{"formula": "cubic antiperovskite Ca3GeO", "sg": "Pm-3m", "case": "Sc substituting for Ca, 1 in 24", "xc": "r²SCAN", "remark": "doubtful", "net spin moment of the cell [μB]": 0.498, "largest spin moment on one atom [μB]": 0.264}
{"formula": "orthorhombic CoNi3Al4", "sg": "Cmmm", "case": "zinc on the aluminum site (Zn_Al), 4.17% Zn", "xc": "HISS", "remark": "doubtful", "net spin moment of the cell [μB]": 11.55}
{"formula": "K6Fe2O5", "sg": "Cm", "case": "Cl substituting for O (site 2 of 3), 1 in 10", "xc": "r²SCAN", "net spin moment of the cell [μB]": 1, "largest spin moment on one atom [μB]": 3.286}
{"formula": "chalcopyrite AISe", "sg": "I-42d", "case": "molybdenum on the indium site (Mo_In), 1 in 8", "xc": "BLYP", "net spin moment of the cell [μB]": 1.076, "largest spin moment on one atom [μB]": 0.816}
{"formula": "tetragonal TiFeO4", "sg": "I-4m2", "case": "osmium on the iron site (Os_Fe), 1 in 5", "xc": "HSE06", "remark": "doubtful", "net spin moment of the cell [μB]": 16, "largest spin moment on one atom [μB]": 3.958}
{"formula": "AgCu2PS4", "sg": "Pmn21", "case": "Ni substituting for Ag, 1 in 4", "xc": "r²SCAN+rVV10", "net spin moment of the cell [μB]": 1, "largest spin moment on one atom [μB]": 0.846}
{"formula": "orthorhombic MnZnSnSe4", "sg": "Imma", "case": "neutral tin-on-selenium antisite defect (Sn_Se) (next to 2 Mn, 1 Sn and 1 Zn), 28-atom cell", "xc": "HISS", "net spin moment of the cell [μB]": 18.5, "largest spin moment on one atom [μB]": 4.587}
{"formula": "tetragonal Ag2MnSnS4", "sg": "I-42m", "case": "lead on the silver site (Pb_Ag), 1 in 8", "xc": "r²SCAN+rVV10", "net spin moment of the cell [μB]": 19.09, "largest spin moment on one atom [μB]": 4.255}